According to HSE06 on r2SCAN geometries, a Zn atom (bonded to 4 O; 2.47 Å from the defect) at interstitial H (charge +1; as a hydroxyl; nearest metals Zn at 2.4 Å, Zn at 2.5 Å, In at 2.7 Å, Ga at 3.5 Å and In at 3.6 Å) in underdense amorphous InGaZnO4 of density 5.24 g/cm³ (remark: such values missed their lab check; a learned potential made the glass) has a ⁶⁷Zn quadrupolar coupling constant C_Q of 20.2 MHz.